First-principles data

crystal & symmetry & case & theory & remark & result \\
\hline
bare β-Si$_{3}$N$_{4}$ (0001) surface & - & Si atom (in C4H11NSi; bonded to 2 C and N, and to N of the surface) of reacted SiMe3(NMe2) (split into C4H11NSi (on N and Si), H (on N) and CH3 (on Si)), coverage 0.67 per nm² & r²SCAN on r²SCAN+rVV10 geometries & the surface is metastable, as it has a lower form; other products may be lower & Bader charge on Si in the ground state 2.81 e; final-state Bader charge of Si, including the core-hole charge 2.00 e; increase in the adsorbate's Bader electron population with the core hole (an overestimate of the charge transfer) 0.48 \\
clean Si(100)-p(2×2) with buckled dimers & - & Si atom (bonded to H and 3 C) of intact adsorbed SiHMe3, coverage 0.85 per nm² & r²SCAN on r²SCAN+rVV10 geometries & less sure, as electrons probably drifted into a level that the hole pulls down & final-state Bader charge of Si, including the core-hole charge 1.66 e; increase in the adsorbate's Bader electron population with the core hole (an overestimate of the charge transfer) 0.29 \\
bare NiSi(010), in the setting Pnma, whose b is the shortest axis & - & surface Si atom (bonded to 4 Ni and Si, and to S of the adsorbate; level with the adsorbate-free surface's top heavy atom) beside intact adsorbed thiophene, coverage 0.89 per nm² & r²SCAN on r²SCAN+rVV10 geometries & the thin slab distorts; the surface is metastable, as it has a lower form & Bader charge on Si in the ground state 0.50 e; final-state Bader charge of Si, including the core-hole charge -0.30 e \\
quartz (silicon dioxide) & P3$_{2}$21, No. 154 & Ge-O pair ($\mathrm{Ge_{Si}}$–$\mathrm{O_{i}}$), charge -2, atom: Si with 5 O at 1.67 to 1.78 Å, 1.6 Å from the defect & DFT-r2SCAN & - & ground-state Bader charge of Si 3.24 e; Bader charge difference Δq of Si (defective minus pristine crystal) -0.02 e \\
4H-carborundum & P6$_{3}$mc, No. 186 & C interstitial, 4H polytype, charge -2, on the C site with 4 Si at 1.89 Å, atom: Si with 4 C at 1.70 to 1.89 Å, 1.7 Å from the defect & DFT-r2SCAN & - & ground-state Bader charge of Si 2.74 e; Bader charge difference Δq of Si (defective minus pristine crystal) 0.01 e \\
clean α-Al$_{2}$O$_{3}$(0001) & - & Si atom (bonded to 2 H and 2 Cl) of intact adsorbed SiH2Cl2, coverage 0.73 per nm² & r²SCAN on r²SCAN+rVV10 geometries & at best metastable, as a reacted form is lower & Bader charge on Si in the ground state 2.69 e; final-state Bader charge of Si, including the core-hole charge 1.79 e; increase in the adsorbate's Bader electron population with the core hole (an overestimate of the charge transfer) 0.20 \\
tetragonal ZrSiO$_{4}$ (zirconium orthosilicate) & I4$_{1}$/amd, No. 141 & N substitutional on O, charge -1, atom: Si with 3 O at 1.64 to 1.65 Å and 1 N at 1.65 Å, 1.7 Å from the defect & DFT-r2SCAN & - & ground-state Bader charge of Si 3.14 e; Bader charge difference Δq of Si (defective minus pristine crystal) -0.05 e \\
clean CoSi$_{2}$(111) surface with Si–Co–Si trilayer termination & - & Si atom (bonded to 2 H and 2 N, and to Co of the surface) of intact adsorbed SiH2(NMe2)2, coverage 0.91 per nm² & r²SCAN on r²SCAN+rVV10 geometries & partly dissociated, with a bond stretched by over 18% & Bader charge on Si in the ground state 2.07 e; final-state Bader charge of Si, including the core-hole charge 1.28 e; increase in the adsorbate's Bader electron population with the core hole (an overestimate of the charge transfer) 0.88 \\